[r²SCAN+rVV10//rev-vdW-DF2] reaction Ru(Me-amd)2(CO)2* → Ru(CH3NC(CH3)NCH2)(Me-amd)(CO)2* + H* on Ru(0001) precovered with 10.1 H per nm², 1.59 nm² cell, Me-amd: N,N'-dimethylacetamidinate (remark: the same calculation in rev-vdW-DF2 missed its lab check on clean surfaces' barriers; the search may have missed a lower arrangement of the layer): activation energy from the adsorbed reactant = 0.88 eV
[RPBE//rev-vdW-DF2] surface reaction CHCCC_ads → CHC_ads + C2_ads over Mo(110): activation energy from the adsorbed reactant = 0.57 eV
[rev-vdW-DF2] the reaction cyclo[C(CH2)CHCHCHCH]* → cyclo[C(CH)CHCHCHCH]* + H* on Rh(111) (remark: this method missed its lab check): activation energy from the adsorbed reactant = 0.96 eV, ETS − E(gas-phase reactant) = -2.73 eV